DFT results

formula, symmetry, system, theory, remark, result
monoclinic intermetallic CoNiPd2, "P2/m, #10", -, SevenNet-0 (machine-learned potential), -, cell volume per atom 13.4 Å^3/atom
trigonal hafnium titanium nitride HfTi2N3, "P-3m1, #164", "neutral V_N defect (next to 3 Hf and 3 Ti), supercell of 24 atoms", PBE, -, density of states N(E) averaged over approximately E_F ± 0.4 eV 0.403 states/eV per atom
TaC, P63mc, -, LDA, "doubtful: the average over energy may be far from the value at the Fermi level itself, and can even change the other way", density of states N(E) averaged over approximately E_F ± 0.2 eV 0.370 states/eV per atom
trigonal MoSeTe, "P-3m1, #164", "2D sheet, 1L", HSE06@PBE, -, computed E_g 1.84 eV
trigonal Cd3S2Se, "P3m1, #156", "neutral Cd_i defect, supercell of 24 atoms", PBE, doubtful, M_tot per cell 0.186 μB; largest on-site spin moment 0.036 μB
rhombohedral InGaAsSb, "R3m, #160", "Cd_Ga defect, site fraction 1/7", r²SCAN+rVV10, doubtful: it includes the strain energy of another functional's geometry, substitutional energy 0.01 eV
trigonal cadmium tin sulfide Cd2SnS3, "P-3m1, #164", "neutral V_S defect (next to 3 Cd and 3 Sn), 24-atom cell, chemical potentials of the pure elements", PBEsol, -, energy of formation 2.13 eV
L21 VCo2Sn, -, -, AM05, -, largest on-site spin moment 1.034 μB
trigonal ordered Mg0.5Zn0.5O, "P3m1, #156", "Ga_Zn defect (site 3 of 3), x_Ga = 16.7%", PBEsol, doubtful, M_tot per cell 0.146 μB; largest on-site spin moment 0.040 μB
cubic intermetallic Li3Sc, "Pm-3m, #221", -, r²SCAN, -, cell volume per atom 21.7 Å^3/atom
Na2AlGaF8, Amm2, -, PET-MAD-S 1.6 (machine-learned potential), doubtful: the cell and its end members may not have kept one structure, formation energy referenced to the Cmcm phases of NaAlF4 and NaGaF4 3.814 meV/atom
tetragonal palladium sulfide PdS, "P42/mmc, #131", -, MACE-MPA-0 (machine-learned potential), -, bulk modulus K 100 GPa
1T-PtSe2, "P-3m1, #164", -, PBE, doubtful: it includes the strain energy of another functional's geometry, ΔH_f -0.35 eV per atom
Cd2TeSe, P-4m2, -, bond-order (force field), -, formation energy referenced to the F-43m phases of CdTe and CdSe 8.488 meV/atom
tetragonal ZrGeSb, "P4/nmm, #129", -, PBEsol, -, cell volume per atom 20.6 Å^3/atom
hexagonal intermetallic CoAl7, "P-6m2, #187", "neutral Co_Al defect (site 4 of 4), supercell of 32 atoms", PBEsol, -, density of states N(E) averaged over approximately E_F ± 0.4 eV 0.500 states/eV per atom; spin polarisation near the Fermi level -4.67 %; largest on-site spin moment 0.374 μB